First-principles data

Crystal & Space group & System & Theory & Remark & Result \\
\hline
hydroxylated rutile SnO2(110), with 4.7 terminal OH and 4.7 bridging OH per nm² & - & band of the O-H stretch of weakly hydrogen-bonded OH bonded to Sn (6 modes per cell), 1.3 nm² supercell & r2SCAN+rVV10 & such values missed their lab check in r2SCAN+rVV10 & lower end of the band's harmonic frequency range 3699 cm^-1; upper end of the band's harmonic frequency range 3708 cm^-1 \\
reaction Cu(dmap)2* + H* → Cu(dmap)* + Hdmap* on Cu(111) & - & Hdmap: 1-dimethylamino-2-propanol, dmap: 1-dimethylamino-2-propoxide & rev-vdW-DF2 & the saddle is only one stage's, and another may be higher; DFT didn't follow the whole path & dTS(Cu-O), breaking bond 1.95 Å; length of the forming O-H bond in the transition state 1.49 Å; ν_imag of the transition state (magnitude, slab frozen) 1057 cm^-1; transition-state net Bader charge of the adsorbate -0.32 e; zero-point energy contribution to the forward activation barrier -0.08 eV \\
bare Ru(0001) & - & reaction Hf(MeCp)2Me(OMe) → C14H19HfO* + H* (by C-H scission; Hf(MeCp)2Me(OMe) = methoxo(methyl)bis(methylcyclopentadienyl)hafnium) at a full inhibitor layer of pyridine (bound by pyridine → pyridine*; 2.5 per nm²), 1.57 nm² cell, gas at 10 Pa & transition-state theory on r2SCAN+rVV10 & not checked against measurements; the inhibitors move aside, over an unknown barrier; with estimated vibrations & activation energy for reaction out of the adsorbed state from the Arrhenius equation at 250 °C 1.04 eV; log10 of the pre-exponential factor for the reaction from the adsorbed state in s⁻¹ at 250 °C 10.5; log10(k/s⁻¹) from the adsorbed state at 250 °C 0.4; base-10 logarithm of the reverse rate coefficient in s⁻¹ at 250 °C 0.0; log10 of the probability of reaction per gas-surface collision at 250 °C -10.6 \\
H⁺ bound to O at the 180° (100) domain wall in orthorhombic Pca2_1 Hf0.5Zr0.5O2 & - & with the tetragonal pattern reversed and the polar layers in register, cations ordered in planes that alternate along c, charge +1, defect at (0.25, 0.75, 0.25) of the non-polar parent's cell, 3-fold O site, one defect per 51 Å² of wall, wall moving with oxygen crossing the cation plane & LDA on r2SCAN+rVV10 geometries & not checked against measurements; uncorrected for its images' field, which can attract the wall & activation energy of the single wall step that crosses the defect, taken in the easier direction 0.023 eV; ΔE‡ of the domain-wall step through the defect, harder direction 0.243 eV; overall barrier to wall passage through the defect, lower-barrier direction 0.489 eV; overall DW propagation barrier across the defect site (harder direction) 0.506 eV \\
Si(100)-(2×1), with one Cl on each dimer atom & - & etch step (*Si)SiCl3 → *SiCl + SiCl2(g) (SiCl2 leaving; once the site has reacted with 2 HCl), 1.18 nm² cell & r2SCAN+rVV10 & includes the strain of a crowded layer & ΔZPE‡ -0.04 eV; ZPE correction to ΔEr to the separated products -0.06 eV \\
Mo(110), with half a layer of O in threefold hollows (2×1) & - & surface O atom (bonded to 3 Mo, and to Mo of the adsorbate; 0.1 Å above the adsorbate-free surface's top heavy atom; one of 2 alike) beside reacted MoCl5 (split into Cl4Mo (on Mo and O) and Cl (on Mo)), coverage 0.89 per nm² & r2SCAN on r2SCAN+rVV10 geometries & other products may be lower & ground-state Bader charge of O -1.17 e; Bader atomic charge q(O) in the core-hole final state, hole charge counted -0.79 e; full span of initial-state O 1s XPS shifts within the set of like atoms (highest − lowest) 0.08 eV \\
an isolated pair of neutral Ti and Cr atoms & - & lowest electronic state found, positive if the Cr end is positive & scalar-relativistic r2SCAN & - & dipole moment at a separation of 1.8 Å -0.33 D \\
wurtzite-type GaN with scandium substituted on 41.7% of the cation sites & - & (0001) layer biaxially strained by -3%, one Ga28Sc20N48 quasirandom cell, no configurational averaging & DFT (PBEsol) & not checked against measurements & longitudinal acoustic velocity along c (open circuit) 7.43 km/s \\
hydrogenated amorphous silicon carbonitride (SiCN:H) with 21% H (modelled as Si46N32C26H28) & - & reaction Si-H + HF → Si-F + H2 of one molecule with one Si-H bond, at one 1.49 Å bond picked as typical, with the attacked Si bonded to H at 1.49, N at 1.81, C at 1.94 and C at 2.13 Å, and the leaving H to 1 Si & transition-state theory on r2SCAN+rVV10 & not checked against measurements; the glass is a bond-switching model; this glass's gap and easiest reactions may be those of defects; may be several orders of magnitude too high; no tunnelling or back reaction & log10 rate coefficient (s⁻¹, molecule already at the bond, 25 °C) -20.5; log₁₀ k_eff (effective rate per bond in s⁻¹, equilibrium with 1 bar gas, 25 °C) -20.5 \\
Ca-Sn co-doped wurtzite AlN with 4.17% Ca and 4.17% Sn on the cation sites & - & zero pressure, one Al44Ca2Sn2N48 SQS, single-domain state & hybrid DFT (HSE06) & the same calculation in r2SCAN+rVV10 missed its lab check & piezo coefficient d33 6.2 pm/V; piezo coefficient d31 -2.5 pm/V; piezo coefficient d15 -3.2 pm/V; clamped-film piezoelectric coefficient d33,f along c 4.52 pm/V \\
monoclinic HfO2 & P21/c, no. 14 & N in an interstitial position next to a Sn-for-Hf substitution (N_i–Sn_Hf), charge -3, on the O site with 3 Hf at 2.04 to 2.14 Å, atom: O with 2 Hf at 2.03 Å, 1 Sn at 2.04 Å, 1 O at 2.41 Å and 1 N at 2.45 Å, 2.0 Å from the defect & DFT (r2SCAN) & - & ground-state Bader charge of O -1.27 e; change in O Bader charge relative to the perfect crystal 0.02 e \\
non-crystalline In–Ga–Zn oxide with [In]:[Ga]:[Zn] = 1:1:4 & - & Zn atom (bonded to 4 O; 2.55 Å from the defect) at interstitial H (charge +1; as a hydroxyl; nearest metals Zn at 2.3 Å, Ga at 2.5 Å, Zn at 2.5 Å, In at 2.6 Å and Zn at 2.9 Å) & LAK on r2SCAN geometries & such values missed their lab check; a learned potential made the glass; includes a lasting rearrangement of the glass & ⁶⁷Zn C_Q 23.3 MHz \\
Rh on Ti's site in amorphous Ti42Si8N50 & - & mean over sites & DFT (r2SCAN) & a learned potential made the glass & Bader effective charge of Rh, positive for electron loss 0.07 e; Bader volume of Rh 16.8 Å^3; Rh magnetic moment 0.1 μB; separation of the rhodium atom from its closest neighbor 2.05 Å \\
low-density a-InGaZnO4 model with ρ = 5.53 g·cm⁻³ & - & O atom (bonded to 1 In and 3 Zn; 2.77 Å from the defect) at an O vacancy (charge 0; the missing O was bonded to 2 Ga and 3 Zn; nearest metals Zn at 1.7 Å, Ga at 1.7 Å, Ga at 2.3 Å, Zn at 2.4 Å and Zn at 2.5 Å) & HSE06 on r2SCAN geometries & such values missed their lab check; a learned potential made the glass & NQCC C_Q for ¹⁷O 1.96 MHz \\
Mn at the coincidence interface of Ru(0001) with Ta-terminated WC-type TaN(0001) & - & substituting for Ru 1.2 Å from the interface plane, one solute atom per 1.01 nm², matched at 16:13 surface cells, rotated by 13.9°, TaN strained by 2.2% and 2.2% & DFT (r2SCAN) & not checked against measurements; an idealized interface, with no sites tried inside the TaN & energy change on moving the solute from a substitutional site in bulk Ru to the segregation site -0.11 eV \\
GaN & - & O-for-N substitution next to a B-for-Ga substitution (O_N–B_Ga), defect charge of +1 & DFT (r2SCAN) & such values missed their lab check, which had only other elements & ΔEB(Ga 2p) relative to the perfect crystal (initial state, mean of 3 atoms 2.6 Å from the defect centre) 0.46 eV; initial-state chemical shift of the gallium 2p binding energy for one atom 2.9 Å from the centre of the defect, referenced to the perfect lattice 0.66 eV; ΔEB(Ga 2p) relative to the perfect crystal (initial state, mean of 4 atoms 3.2 Å from the defect centre) 0.54 eV; ΔEB(Ga 2p) relative to the perfect crystal (initial state, mean of 2 atoms 3.7 Å from the defect centre) 0.46 eV; ΔEB(Ga 2p) relative to the perfect crystal (initial state, mean of 2 atoms 3.9 Å from the defect centre) 0.53 eV \\